Formula & Space group & Case & Theory & Result \\
\hline
triclinic C₁₆Co₂F₂₄Se₈ & P1̄, #2 & on the lattice of C16Co2F24S8 & rVV10 & magnetic moment per atom 0.0 μB/atom \\
rhombohedral NiCoSe₃ & R3̄, #148 & - & optB88-vdW & formation energy -0.3 eV atom⁻¹ \\